Computed values

H₂Se₄O₉ (space group P1) | r2SCAN+rVV10 | V/N 14 Å3/atom
Ru₃IrSb₉Te₃ (space group R3) | r2SCAN | shear modulus of elasticity 66 GPa | Young's modulus 163 GPa
YWN₃ (space group Pnma) | r2SCAN | magnetic moment 0.0 μ_B/atom
ordered W₀.₅Mo₀.₅Te₂ (space group P6̄m2), temperature: 300 | r2SCAN+rVV10 | c-axis κ_lat at 300 K from first-principles Boltzmann transport (r²SCAN) 1.72 W m-1 K-1
LaSnSbO₆ (space group P312) | r2SCAN | V/N 14 Å3/atom
Te8S (space group C2), temperature: 300, bands: hse06, carriers: holes, doping: 19 | strained cells' stresses (r2SCAN+rVV10) | longitudinal modulus used as AMSET input 42 GPa
ZnGa₂GeAs₄ (space group I4̄) | r2SCAN+rVV10 | bulk modulus B 74 GPa
ZnTiMoO₆ (space group Pbcn) | r2SCANh | computed bandgap energy 3.6 eV
Ca₃FeSb (space group Pm3̄m) | r2SCAN, for the best-conducting or the mean polarisation (remark: above a zero of ε1 at 0.88 eV that is too damped to count) | lowest plasmon energy (best-conducting or mean polarization) 11.12 eV
IrBi₂ (space group P2₁/c) | r2SCAN | bulk modulus B 102 GPa
CaSn₂S₂ (space group P3̄m1) | r2SCAN+rVV10 | ΔE_f -1.1 eV atom⁻¹
VW₇(211) surface (space group Im3̄m) | r2SCAN | surface energy per unit area 3.7 J m-2
BaCd₂Zn₂Se₅ (space group P4̄m2), wavelength: 355, thickness: 2000, diameter: 80, bias: 5, gap: HSE06, bands: semilocal | HSE06, with r2SCAN's spin-orbit correction | computed bandgap of the photodiode absorber 2.11 eV
SbSiTe3 (space group R-3), temperature: 600, bands: hse06, carriers: holes, doping: 19 | r2SCAN's bands fitted to HSE06's (with spin-orbit coupling) | E_g used (HSE06+SOC) 0.96 eV
Te₄S (space group C2) | r2SCAN+rVV10 | shear modulus of elasticity 14 GPa | Young's modulus 34 GPa
KMgBi (space group P4/nmm) | r2SCAN+rVV10 | shear modulus of elasticity 15 GPa | Young's modulus 37 GPa